First-principles data

compound	space group	method	result
Ba3CaBi2O9	P-3m1	hybrid DFT (HSE06)	calculated minimum direct band gap 1.42 eV; calculated band gap with SOC 1.38 eV; calculated Eg^dir (with SOC) 1.38 eV
SrCaZn10	Pmmm	DFT (r2SCAN)	width of the energy range where the principal components of Re ε differ in sign 0.00 eV; average interband contribution to Im(ε) in the 800–2500 nm range 27
LiCaGaP2	C2/m	DFT (r2SCAN)	ΔHf -0.89 eV atom⁻¹
Cs3KNp2Se6	C2/m	r2SCAN+rVV10	hole effective mass along the b axis 0.86 m0; effective mass of holes at 5° to the c-axis 3.6 m0; hole effective mass at 5° from the normal to the bc plane 7.5 m0
CeB4O6(OH)2Cl	Cc	hybrid DFT (HSE06)	largest magnitude of the magnetisation integrated over one Ce-centred atomic sphere 0.95 Bohr magnetons
Ti2PdAs2	P63/mmc	DFT (r2SCAN)	density of states at the Fermi level 0.32 per eV per atom
VFe5	P4/mmm	DFT (r2SCAN)	EFG Vzz (V) 0.57 ×10²¹ V/m²; η of the EFG at V 0.00; modulus of the vanadium nuclear quadrupole coupling e²Qq/h 0.711 MHz; frequency of the uppermost V NQR line 0.152 MHz
YCrAl11	C2/m	DFT (r2SCAN)	average volume of yttrium atoms by Bader partitioning 16.5 Å³; average volume of chromium atoms by Bader partitioning 17.8 Å³; average volume of aluminum atoms by Bader partitioning 16.7 Å³
CsAuSe2	P4/mbm	r2SCAN+rVV10	effective mass of electrons 0.60 m0
Rb2Pb2AsP	P3m1	r2SCAN+rVV10	number of electrons in occupied 4p states per Rb atom 6.0; centre of gravity of the occupied Rb 4p states with respect to the top of the valence band -12.11 eV; number of electrons in occupied 6s states per Pb atom 1.7; centre of gravity of the occupied Pb 6s states with respect to the top of the valence band -8.11 eV; number of electrons in occupied 6p states per Pb atom 2.3; number of electrons in occupied 4s states per As atom 1.7
IrPd2Ga2	Cmmm	DFT (r2SCAN)	EFG Vzz (Pd) 2.65 ×10²¹ V/m²; η of the EFG at Pd 0.36; modulus of the palladium nuclear quadrupole coupling e²Qq/h 42.3 MHz; frequency of the uppermost Pd NQR line 12.4 MHz; EFG Vzz (Ga) -0.81 ×10²¹ V/m²; η of the EFG at Ga 0.16
Sr10In2N3	C2/m	r2SCAN+rVV10	μ_0M_s 0.025 T; spin polarisation P(EF) 81 %